DFT results

When hexagonal La<sub>4</sub>Pt<sub>3</sub>Te (P6<sub>3</sub>/mmc) is calculated with r²SCAN, the interband ε2 (3 eV) is 9.2 and the interband ε2 (5 eV) is 6.4.
We ran r²SCAN on tetragonal La<sub>2</sub>RuAu<sub>3</sub>Al<sub>4</sub> (P-4m2) and found that its interband ε2 (0.5 eV) is 65, its interband ε2 (0.75 eV) is 55, its interband ε2 (1 eV) is 39, its interband ε2 (1.25 eV) is 26, its interband ε2 (1.5 eV) is 20 and its interband ε2 (2 eV) is 19.
When Ni7Ge (Fm-3m) is calculated with r²SCAN, the interband ε2 (3 eV) is 11 and the interband ε2 (5 eV) is 6.3.
When hexagonal Nb<sub>4</sub>ZnC<sub>3</sub> (P6<sub>3</sub>/mmc) is calculated with r²SCAN, the interband ε2 (3 eV) is 17 and the interband ε2 (5 eV) is 9.4.
When orthorhombic Nb<sub>12</sub>PtSn<sub>3</sub> (Pmmm) is calculated with r²SCAN, the interband ε2 (0.5 eV) is 110, the interband ε2 (0.75 eV) is 74, the interband ε2 (1 eV) is 51, the interband ε2 (1.25 eV) is 42, the interband ε2 (1.5 eV) is 36 and the interband ε2 (2 eV) is 30.
When NbW6Mo (P4/mmm) is calculated with r²SCAN, the interband ε2 (0.5 eV) is 40, the interband ε2 (0.75 eV) is 24, the interband ε2 (1 eV) is 24, the interband ε2 (1.25 eV) is 28, the interband ε2 (1.5 eV) is 30 and the interband ε2 (2 eV) is 26.
We ran r²SCAN on tetragonal VRhGe (P4/nmm) and found that its interband ε2 (3 eV) is 18 and its interband ε2 (5 eV) is 11.
We ran r²SCAN+rVV10 on hexagonal Ca<sub>2</sub>Os<sub>2</sub>I (P6<sub>3</sub>/mmc) and found that its interband ε2 (3 eV) is 5.1 and its interband ε2 (5 eV) is 7.9.
When CsCl-type PrMg is calculated with r²SCAN, the interband ε2 (0.5 eV) is 25, the interband ε2 (0.75 eV) is 29, the interband ε2 (1 eV) is 29, the interband ε2 (1.25 eV) is 31, the interband ε2 (1.5 eV) is 29 and the interband ε2 (2 eV) is 23.
When orthorhombic YbAgSb (Pnma) is calculated with r²SCAN, the interband ε2 (3 eV) is 17 and the interband ε2 (5 eV) is 6.4.
When LaCu2Zn10 (Fmmm) is calculated with r²SCAN, the interband ε2 (0.5 eV) is 114, the interband ε2 (0.75 eV) is 66, the interband ε2 (1 eV) is 41, the interband ε2 (1.25 eV) is 34, the interband ε2 (1.5 eV) is 31 and the interband ε2 (2 eV) is 31.
We ran r²SCAN on tetragonal Sc<sub>4</sub>MgZn<sub>5</sub> (P4/mmm) and found that its interband ε2 (3 eV) is 11 and its interband ε2 (5 eV) is 6.5.
We ran r²SCAN on monoclinic MgNiAl<sub>3</sub> (P2<sub>1</sub>/m) and found that its interband ε2 (3 eV) is 16 and its interband ε2 (5 eV) is 5.0.
When tetragonal Nb<sub>2</sub>Mo<sub>3</sub> (P4/mmm) is calculated with r²SCAN, the interband ε2 (3 eV) is 21 and the interband ε2 (5 eV) is 21.
When YNi3ZnB (P6/mmm) is calculated with r²SCAN, the interband ε2 (0.5 eV) is 51, the interband ε2 (0.75 eV) is 60, the interband ε2 (1 eV) is 33, the interband ε2 (1.25 eV) is 31, the interband ε2 (1.5 eV) is 22 and the interband ε2 (2 eV) is 14.
We ran r²SCAN on orthorhombic La<sub>3</sub>Mg<sub>3</sub>Zn<sub>8</sub> (Immm) and found that its interband ε2 (3 eV) is 8.1 and its interband ε2 (5 eV) is 6.4.
When MgPd2 (Pnma) is calculated with r²SCAN, the interband ε2 (3 eV) is 9.1 and the interband ε2 (5 eV) is 5.0.
We ran r²SCAN on tetragonal Ti<sub>2</sub>CrCo (P4/mmm) and found that its interband ε2 (3 eV) is 22 and its interband ε2 (5 eV) is 10.
We ran r²SCAN on monoclinic HfAu<sub>9</sub> (C2/m) and found that its interband ε2 (3 eV) is 11 and its interband ε2 (5 eV) is 7.0.
When tetragonal Y<sub>2</sub>AgIn<sub>8</sub> (P4/mmm) is calculated with r²SCAN, the interband ε2 (3 eV) is 11 and the interband ε2 (5 eV) is 4.9.
When YbNi2 (Fd-3m) is calculated with r²SCAN, the interband ε2 (3 eV) is 14 and the interband ε2 (5 eV) is 7.8.
When tetragonal Pt<sub>5</sub>InSi (P4/mmm) is calculated with r²SCAN, the interband ε2 (3 eV) is 14 and the interband ε2 (5 eV) is 6.7.
We ran r²SCAN on monoclinic Mg<sub>8</sub>Pt<sub>2</sub>In (C2/m) and found that its interband ε2 (0.5 eV) is 113, its interband ε2 (0.75 eV) is 65, its interband ε2 (1 eV) is 39, its interband ε2 (1.25 eV) is 31, its interband ε2 (1.5 eV) is 30 and its interband ε2 (2 eV) is 18.
When Ba3Cu11 (Immm) is calculated with r²SCAN, the interband ε2 (0.5 eV) is 58, the interband ε2 (0.75 eV) is 46, the interband ε2 (1 eV) is 37, the interband ε2 (1.25 eV) is 25, the interband ε2 (1.5 eV) is 22 and the interband ε2 (2 eV) is 13.
When Th5Sb4As (R-3m) is calculated with r²SCAN+rVV10, the interband ε2 (3 eV) is 13 and the interband ε2 (5 eV) is 6.7.
When trigonal Ni<sub>3</sub>Zn<sub>2</sub>Ga (P-3m1) is calculated with r²SCAN, the interband ε2 (0.5 eV) is 25, the interband ε2 (0.75 eV) is 9.8, the interband ε2 (1 eV) is 9.6, the interband ε2 (1.25 eV) is 12, the interband ε2 (1.5 eV) is 14 and the interband ε2 (2 eV) is 11.
When trigonal LaMg<sub>3</sub>Al<sub>8</sub> (P3m1) is calculated with r²SCAN, the interband ε2 (0.5 eV) is 174, the interband ε2 (0.75 eV) is 126, the interband ε2 (1 eV) is 87, the interband ε2 (1.25 eV) is 55, the interband ε2 (1.5 eV) is 44 and the interband ε2 (2 eV) is 32.
We ran r²SCAN on ScTa4C4 (I4/m) and found that its interband ε2 (3 eV) is 11 and its interband ε2 (5 eV) is 10.
We ran r²SCAN on orthorhombic Ca<sub>2</sub>Ru<sub>2</sub>Ga (Immm) and found that its interband ε2 (3 eV) is 11 and its interband ε2 (5 eV) is 4.0.
We ran r²SCAN on tetragonal ScPt<sub>2</sub>In<sub>7</sub> (I4/mmm) and found that its interband ε2 (0.5 eV) is 63, its interband ε2 (0.75 eV) is 39, its interband ε2 (1 eV) is 35, its interband ε2 (1.25 eV) is 29, its interband ε2 (1.5 eV) is 28 and its interband ε2 (2 eV) is 27.
When Sc3RuRh2Ge3 (Amm2) is calculated with r²SCAN, the interband ε2 (0.5 eV) is 9.8, the interband ε2 (0.75 eV) is 17, the interband ε2 (1 eV) is 23, the interband ε2 (1.25 eV) is 25, the interband ε2 (1.5 eV) is 19 and the interband ε2 (2 eV) is 13.
We ran r²SCAN+rVV10 on CoIrTe4 (P2/m) and found that its interband ε2 (3 eV) is 11 and its interband ε2 (5 eV) is 8.0.